First-principles data

We ran rMS-RPBEl on a neutral vacant La site in La2Mg5Ca [C2/m, no. 12] (supercell size: 32 atoms) and found that its average DOS within approximately ±0.4 eV of the Fermi level is 0.839 states/eV per atom. We ran LDA on In incorporated on the Zn sublattice (site 1 of 3) in Zn6CdMgS8 [P-42m, no. 111] (sublattice concentration 1/12) (remark: doubtful: it includes the strain energy of another functional's geometry) and found that its substitutional energy is 1.66 eV. We ran SG4 on In5Te2Se2S [R3m] (remark: doubtful: it includes the strain energy of another functional's geometry) and found that its E_form is -0.34 eV/atom. We ran optB86b-vdW on the (110) Al2MnCr surface [P4mm, no. 99] (slab thickness = 4.1 Å) and found that its WF is 4.65 eV. When the (10-10) AlCu2IrSc4 surface [R-3m, no. 166] (slab thickness = 6.6 Å) is calculated with r²SCAN, the WF is 3.50 eV. When Ga8NP7 [R3, no. 146] is calculated with HISS, the computed width of the largest electronic gap close to EF is 0.886 eV and the computed energy of the lowest unoccupied state relative to the highest occupied state is 0.886 eV. We ran r²SCAN on the (010) surface of Pt5Ag [Cmmm] (11.8 Å film) and found that its average DOS within approximately ±0.2 eV of the Fermi level is 1.103 states/eV per atom. We ran HSE on the (100) Hg2SnCs2Te4 surface [C2/m, no. 12] (slab thickness = 8.1 Å) and found that its average nearest-neighbor distance is 3.065 angstrom, its distance between the top and bottom atomic planes of the slab is 6.869 angstrom and its shortest interatomic contact is 2.752 angstrom. We ran optB88-vdW on Sn substituting for Ge (site 1 of 3) in SiGe [P-6m2] (1 in 24) (remark: doubtful: it includes the strain energy of another functional's geometry) and found that its substitutional energy is 0.45 eV. We ran LDA on the (010) Sc6GeSe2S3 surface [C2/m, no. 12] (slab thickness = 11.2 Å) and found that its WF is 3.43 eV. We ran r²SCAN on the (100) Pt3YP surface [I4mm, no. 107] (slab thickness = 7.9 Å) and found that its surface energy σ is 1.60 J/m2. We ran HSE on a neutral vacant W site in WNb2Si6 [C222, no. 21] (supercell size: 36 atoms) and found that its average DOS within approximately ±0.4 eV of the Fermi level is 0.253 states/eV per atom. When neutral interstitial Si in Si11C [Pmm2, no. 25] (Si-rich limit, 48-atom supercell) is calculated with GGA-PBEsol, the ΔEf is 1.23 eV. We ran r²SCAN on WTi2ZrC4 [C2/m, no. 12] and found that its mean separation ⟨d⟩ between titanium and its 6 closest neighbors is 2.194 angstrom. When a neutral vacant Na site (11-fold site) in BiNa2Cs [P-3m1, no. 164] (supercell size: 32 atoms) is calculated with r²SCAN, the average outward displacement of the defect's nearest neighbors is -0.109 angstrom and the greatest distance moved by any host atom is 0.268 angstrom. When Zn incorporated on the Pd sublattice (5-fold site) in Ga4Pd3PtBa2 [C222, no. 21] (sublattice concentration 1/9) is calculated with HSE, the average DOS within approximately ±0.4 eV of the Fermi level is 0.429 states/eV per atom.